First-principles data

monoclinic C3LuN6Y (space group Cm) by DD-PBE0 -> reflectance at 589 nm 12.35 %, refractive index at 589 nm 2.083, extinction coefficient at 589 nm 0.000, refractive index at 193 nm 2.887, extinction coefficient at 193 nm 0.961
monoclinic Co2CuO4Pt (space group P2/m) by TM -> reflectance at 589 nm 40.45 %, refractive index at 589 nm 3.084, extinction coefficient at 589 nm 2.009, refractive index at 193 nm 1.644, extinction coefficient at 193 nm 1.688
tetragonal Mg5TiZr4 (space group P4/mmm) by r2SCAN -> reflectance at 589 nm 63.23 %, refractive index at 589 nm 3.210, extinction coefficient at 589 nm 4.147, refractive index at 193 nm 1.888, extinction coefficient at 193 nm 1.767
monoclinic MoNb2Se8W (space group Pm), (001) biaxial strain, ε = +2% by rev-vdW-DF2 -> reflectance at 589 nm 41.27 %, refractive index at 589 nm 4.405, extinction coefficient at 589 nm 0.886, refractive index at 193 nm 1.344, extinction coefficient at 193 nm 2.140
monoclinic Mn2NbO8Ta (space group P2) by PBEsol -> reflectance at 589 nm 23.55 %, refractive index at 589 nm 2.850, extinction coefficient at 589 nm 0.299, refractive index at 193 nm 1.744, extinction coefficient at 193 nm 1.514
rhombohedral CrMg3O6 (space group R3) by PBEsol (remark: doubtful: two programs disagree under PBEsol) -> reflectance at 589 nm 45.21 %, extinction coefficient at 589 nm 2.451, extinction coefficient at 193 nm 0.704
tetragonal CoGe2Ni3 (space group P4mm) by PBEsol -> reflectance at 589 nm 56.37 %, refractive index at 589 nm 3.402, extinction coefficient at 589 nm 3.437, refractive index at 193 nm 1.409, extinction coefficient at 193 nm 2.036
Ti4S2Se5Te (space group P3m1) by rev-vdW-DF2 -> reflectance at 589 nm 34.66 %, refractive index at 589 nm 2.561, extinction coefficient at 589 nm 1.731, refractive index at 193 nm 1.085, extinction coefficient at 193 nm 1.495
β-O2Pb (space group P4_2/mnm), +3% biaxial strain parallel to (001), zero out-of-plane strain by SCAN+rVV10 -> reflectance at 589 nm 20.80 %, refractive index at 589 nm 2.454, extinction coefficient at 589 nm 0.681, refractive index at 193 nm 1.778, extinction coefficient at 193 nm 0.765 [expt.: unstrained O2Pb (P42/mnm): refractive index = 2.3 (at 589 nm)]
orthorhombic CuO3Pt (space group Cmmm) by r2SCAN -> reflectance at 589 nm 33.89 %, refractive index at 589 nm 2.942, extinction coefficient at 589 nm 1.504, refractive index at 193 nm 1.711, extinction coefficient at 193 nm 1.284
HfS2 (space group P63/mmc) by LDA -> reflectance at 589 nm 23.33 %, refractive index at 589 nm 2.317, extinction coefficient at 589 nm 1.042, refractive index at 193 nm 2.513, extinction coefficient at 193 nm 1.897 [expt.: HfS2 (P-3m1): refractive index = 2.49]
trigonal AgCuF6 (space group P312) by r2SCAN -> reflectance at 589 nm 39.96 %, refractive index at 589 nm 1.846, extinction coefficient at 589 nm 2.049, refractive index at 193 nm 0.784, extinction coefficient at 193 nm 0.190
orthorhombic Cu2HgSSe3Sn (space group Amm2) by PBEsol -> reflectance at 589 nm 30.70 %, refractive index at 589 nm 2.990, extinction coefficient at 589 nm 1.156, refractive index at 193 nm 1.726, extinction coefficient at 193 nm 1.978
orthorhombic CdGe5Se4Te2 (space group Pmm2) by rMS-RPBEl -> reflectance at 589 nm 55.75 %, refractive index at 589 nm 3.720, extinction coefficient at 589 nm 3.369, refractive index at 193 nm 0.843, extinction coefficient at 193 nm 2.148
hexagonal MoS4Ta (space group P-6m2) by revTPSS -> reflectance at 589 nm 33.61 %, refractive index at 589 nm 3.659, extinction coefficient at 589 nm 0.581, refractive index at 193 nm 2.042, extinction coefficient at 193 nm 2.117
hexagonal Co3Ta (space group P6_3/mmc) by BEEF-vdW -> reflectance at 589 nm 62.78 %, refractive index at 589 nm 4.825, extinction coefficient at 589 nm 4.234, refractive index at 193 nm 1.007, extinction coefficient at 193 nm 2.481
monoclinic CdCu2Se4Sn (space group C2) by rev-vdW-DF2 -> reflectance at 589 nm 38.61 %, refractive index at 589 nm 2.485, extinction coefficient at 589 nm 2.012, refractive index at 193 nm 1.163, extinction coefficient at 193 nm 1.806
orthorhombic PTa (space group Cmcm), +2% biaxial strain parallel to (001), zero out-of-plane strain by r2SCAN -> reflectance at 589 nm 47.88 %, refractive index at 589 nm 3.486, extinction coefficient at 589 nm 2.575, refractive index at 193 nm 2.235, extinction coefficient at 193 nm 2.440
FeCo2Ga3 (space group P4/mmm) by PBEsol -> reflectance at 589 nm 52.39 %, refractive index at 589 nm 2.567, extinction coefficient at 193 nm 3.556
In2ZnSiO4 (space group C2/m), +4.5% biaxial strain in the (001) plane by PBEsol -> reflectance at 589 nm 48.81 %, refractive index at 589 nm 2.525, extinction coefficient at 589 nm 2.703, refractive index at 193 nm 1.547, extinction coefficient at 193 nm 0.900
tetragonal AgGaTe2 (space group P-4m2) by mBEEF -> reflectance at 589 nm 26.63 %, refractive index at 589 nm 2.923, extinction coefficient at 589 nm 0.740, refractive index at 193 nm 1.614, extinction coefficient at 193 nm 2.312 [expt.: AgGaTe2 (chalcopyrite, I-42d): refractive index = 3.3]
monoclinic Al2AsBa4Ge2P (space group Pm) by LAK (remark: doubtful) -> reflectance at 589 nm 37.27 %, refractive index at 589 nm 3.622, extinction coefficient at 589 nm 1.317, refractive index at 193 nm 1.286
fluorite-type Al2Au by LDA -> reflectance at 589 nm 24.07 %, refractive index at 589 nm 1.964, extinction coefficient at 589 nm 1.249, refractive index at 193 nm 0.847, extinction coefficient at 193 nm 1.902
tetragonal Au5Ta3 (space group P4/mmm) by BEEF-vdW -> reflectance at 589 nm 53.94 %, refractive index at 589 nm 3.381, extinction coefficient at 589 nm 3.189, refractive index at 193 nm 1.831, extinction coefficient at 193 nm 2.141